Simulation summary

When the recoil ejection of GeH from the surface of (2×1) Ge(100) dimer surface with SH–dimer–H units, SH consistently on the same side of the row (T = 0 K, supercell area 1.28 nm², one trajectory following a 7.901 eV outward normal recoil of the whole GeH species, with its Ge atom 2.34 Å deeper than the topmost atom and 3 Ge–Ge bonds to the surface) is calculated with r2SCAN molecular dynamics, the GeH height at 13.06 fs relative to its initial position is 0.58 angstrom, the GeH height at 23.64 fs relative to its initial position is 1.00 angstrom, the GeH height at 39.04 fs relative to its initial position is 1.51 angstrom, the GeH height at 56.64 fs relative to its initial position is 2.00 angstrom, the GeH height at 77.33 fs relative to its initial position is 2.51 angstrom and the GeH height at 99.96 fs relative to its initial position is 3.00 angstrom.